Computed values

Task: estimate the HLE17 result for YAsS4 (P-1) (remark: doubtful).
Answer: hole mass (harmonic mean over directions) 2.172 m_e

Q: What does r2SCAN give for YScAuAg(110) (P4mm) (film thickness 4.9 Å)?
A: The mean distance to the nearest neighbour is 2.788 Å, the distance between the film's outermost nuclei is 2.639 Å and the shortest distance between two atoms is 2.723 Å.

Q: What does optB86b-vdW give for a (111) film of WMo (about 7 Å thick, with Ru for the outermost W)?
A: The density of states within about 0.2 eV of the Fermi level is 1.302 states/eV per atom.

Q: What does r2SCAN+D3(BJ) give for Nb2Te3Se3 (Pm)?
A: The mean distance from Te to its 3 nearest neighbours is 2.826 Å and the mean distance from Se to its 3 nearest neighbours is 2.690 Å.

Q: What does PBEsol give for Rb5Au3O2(100) (Pbam) (film thickness 11.0 Å)?
A: The electron affinity is 2.00 eV.

Q: What does r2SCAN give for an Ag atom occupying a Fe lattice site in Ba2FeWO6 double perovskite (Fm-3m) (1 in every 4 substituted)?
A: The density of states within about 0.4 eV of the Fermi level is 0.196 states/eV per atom, the spin polarisation near the Fermi level is -83.99 %, the net spin moment of the cell is 12.98 μB and the largest spin moment on one atom is 3.852 μB.

Q: What does SevenNet-0 (machine-learned potential) give for neutral interstitial Hf in Cs2Li2HfSe4 (C222) (36-atom supercell, elemental reference states)?
A: The formation energy is -0.39 eV.

Task: estimate the r2SCAN result for a Cu atom occupying a Mn lattice site (8-fold site) in Mn3Al4 (I4/mmm) (1 in every 15 substituted) (remark: doubtful: the cells may be in different spin or electronic states, so their differences needn't come from the stated change).
Answer: density of states within about 0.4 eV of the Fermi level 0.507 states/eV per atom, spin polarisation near the Fermi level -37.56 % and net spin moment of the cell 42.58 μB

Task: estimate the vdW-DF3-opt1 result for MgPd2Zn(110) (P4/mmm) (film thickness 6.2 Å).
Answer: work function 4.41 eV

Task: estimate the HSEsol result for the (101) surface of Nb5Se4 (I4/m) (6.4 Å film) (remark: doubtful: it includes the strain energy of another functional's geometry).
Answer: surface energy 1.47 J/m²

Task: estimate the MN15-L result for Ba2Mg3AlGe4 (P-4m2).
Answer: density of states within about 0.4 eV of the Fermi level 0.182 states/eV per atom

Task: estimate the r2SCAN result for an Al atom occupying a Co lattice site in Sr2CoO2Cl2 (I4/mmm) (1 in every 5 substituted).
Answer: density of states within about 0.4 eV of the Fermi level 0.097 states/eV per atom, spin polarisation near the Fermi level -86.88 %, net spin moment of the cell 11 μB and largest spin moment on one atom 2.386 μB

Task: estimate the HISS+SOC result for Mg2HgZnS4(100) (I-42m) (film thickness 14.2 Å).
Answer: calculated smallest direct gap 3.226 eV

Q: What does mBEEF give for SnTaNbO6(010) (Cm) (film thickness 5.8 Å)?
A: The ionization potential is 7.29 eV.

Task: estimate the r2SCAN+rVV10 result for Al substituting for Co (11-fold site) in CuCo2Ge2 (P2/c) (1 in 12) (remark: doubtful: it includes the strain energy of another functional's geometry).
Answer: substitution energy 0.58 eV

Q: What does HSE06 give for a neutral Ti-on-Hf antisite in HfTi2SiO8 (Cmm2) (48-atom cell, from the pure elements) (remark: doubtful)?
A: The formation energy is 0.91 eV.

Q: What does r2SCAN give for neutral interstitial Mn in LaMn4Al8 (I4/mmm) (26-atom supercell) (remark: not the ground state)?
A: The density of states within about 0.4 eV of the Fermi level is 0.533 states/eV per atom, the spin polarisation near the Fermi level is -38.96 %, the net spin moment of the cell is 24.62 μB and the largest spin moment on one atom is 3.190 μB.

Task: estimate the PET-MAD-S 1.6+D3(BJ) (machine-learned potential) result for a neutral Se vacancy (site 8 of 8) in Hf2ZrTiSe8 (P3m1) (36-atom cell, from the pure elements).
Answer: formation energy 3.09 eV

Q: What does BEEF-vdW give for NaCaTa2N4 (P2/m) (remark: doubtful: it includes the strain energy of another functional's geometry)?
A: The energy of mixing from CaTaN2 and NaTaN2 in the R-3m structure is -8.488 meV/atom.

Q: What does r2SCAN+D3(BJ)-ATM give for La2AsSb(110) (P4/mmm) (film thickness 15.7 Å)?
A: The surface energy is 0.65 J/m².

Task: estimate the PBEsol+DMFT result for Ti2WCo (P4/mmm).
Answer: largest lasting moment of a d shell in the paramagnet 0.213 μB and largest instantaneous moment of a d shell 1.606 μB

Q: What does r2SCAN give for NaAlSe2(010) (C2/c) (film thickness 4.4 Å)?
A: The calculated band gap is 3.65 eV.

Task: estimate the r2SCAN result for Sr3AlGaAs4 (Cm).
Answer: formation energy -1.05 eV per atom

Task: estimate the rMS-RPBEl result for the (110) surface of MgZrPtPd (F-43m) (13.7 Å film) (remark: doubtful: it includes the strain energy of another functional's geometry).
Answer: surface energy 1.37 J/m²